First-principles data

copper manganese fluoride CuMnF4 (space group P2_1/c, No. 14) by r2SCAN meta-GGA → net magnetic moment μ 0.67 μ_B/atom
yttrium boride Y3B (space group R-3m, No. 166) by r2SCAN meta-GGA (remark: the magnetic order is undecided) → net magnetic moment μ 0.14 μ_B/atom
Y-Ti-Al compound Y2TiAl (space group Fm-3m, No. 225) by r2SCAN meta-GGA → net magnetic moment μ 0.00 μ_B/atom
BaV3NS4 (space group P21) by r2SCAN meta-GGA → net magnetic moment μ 0.00 μ_B/atom
barium tin oxide Ba2SnO3 (space group P2_1/c, No. 14) by r2SCAN meta-GGA → net magnetic moment μ 0.00 μ_B/atom
As4 Co1 Fe1 Rh1 Sb1 (space group Pc, No. 7) by r2SCAN+rVV10 → net magnetic moment μ 0.00 μ_B/atom
alpha-PbO2-type germanium dioxide by r2SCAN meta-GGA → net magnetic moment μ 0.00 μ_B/atom
indium tin silicide In2Sn3Si2 (space group P1, No. 1) by r2SCAN meta-GGA (remark: the magnetic order is undecided) → net magnetic moment μ 0.01 μ_B/atom